{"compound": "B2 Mg0.5Hg0.5", "method": "r²SCAN", "mean Bader effective charge Q_B of Mg [e]": 1.56, "mean Bader effective charge Q_B of Hg [e]": -1.56}
{"compound": "C4H4ILiO5", "space_group": "P21/c, monoclinic", "method": "r2SCAN+rVV10", "mean Bader effective charge Q_B of Li [e]": 0.91, "mean Bader effective charge Q_B of H [e]": 0.50, "mean Bader effective charge Q_B of C [e]": 0.81, "mean Bader effective charge Q_B of O [e]": -1.27, "mean Bader effective charge Q_B of I [e]": 0.20}
{"compound": "Ca2RhIrO6", "space_group": "C2/m", "method": "r²SCAN", "mean Bader effective charge Q_B of Ca [e]": 1.59, "mean Bader effective charge Q_B of Rh [e]": 1.48, "mean Bader effective charge Q_B of Ir [e]": 1.80, "mean Bader effective charge Q_B of O [e]": -1.08}
{"compound": "Ag2O3Ti", "space_group": "C2/c, monoclinic", "method": "r²SCAN", "mean Bader effective charge Q_B of Ag [e]": 0.60, "mean Bader effective charge Q_B of Ti [e]": 2.32, "mean Bader effective charge Q_B of O [e]": -1.17}
{"compound": "CsF8H2Tc", "space_group": "P-1, triclinic", "method": "r²SCAN", "mean Bader effective charge Q_B of Cs [e]": 0.96, "mean Bader effective charge Q_B of Tc [e]": 2.73, "mean Bader effective charge Q_B of H [e]": 0.75, "mean Bader effective charge Q_B of F [e]": -0.65}
{"compound": "Ir5NbZr6", "space_group": "Cmmm, orthorhombic", "method": "r²SCAN", "mean Bader effective charge Q_B of Zr [e]": 1.58, "mean Bader effective charge Q_B of Nb [e]": -0.30, "mean Bader effective charge Q_B of Ir [e]": -1.83}
{"compound": "O2V(R)", "method": "r2SCAN+U", "mean Bader effective charge Q_B of V [e]": 2.24, "mean Bader effective charge Q_B of O [e]": -1.12}
{"compound": "AgPd2Zn9", "space_group": "P4/mmm, tetragonal", "method": "r²SCAN", "mean Bader effective charge Q_B of Pd [e]": -0.65, "mean Bader effective charge Q_B of Ag [e]": -0.37, "mean Bader effective charge Q_B of Zn [e]": 0.19}
{"compound": "BaPt2YZn2", "space_group": "P-3m1, trigonal", "method": "r²SCAN", "mean Bader effective charge Q_B of Ba [e]": 1.29, "mean Bader effective charge Q_B of Y [e]": 1.77, "mean Bader effective charge Q_B of Pt [e]": -1.54, "mean Bader effective charge Q_B of Zn [e]": 0.01}
{"compound": "HfLi3Mn2Se6", "space_group": "C2/m, monoclinic", "method": "r²SCAN", "mean Bader effective charge Q_B of Li [e]": 0.90, "mean Bader effective charge Q_B of Mn [e]": 1.22, "mean Bader effective charge Q_B of Hf [e]": 2.14, "mean Bader effective charge Q_B of Se [e]": -1.21}
{"compound": "BaCuS3Y", "space_group": "Cmcm, orthorhombic", "method": "r²SCAN", "mean Bader effective charge Q_B of Ba [e]": 1.49, "mean Bader effective charge Q_B of Y [e]": 2.01, "mean Bader effective charge Q_B of Cu [e]": 0.40, "mean Bader effective charge Q_B of S [e]": -1.30}
{"compound": "TiMoGe4", "space_group": "Cmmm", "method": "r²SCAN", "mean Bader effective charge Q_B of Ti [e]": 1.29, "mean Bader effective charge Q_B of Mo [e]": 0.36, "mean Bader effective charge Q_B of Ge [e]": -0.41}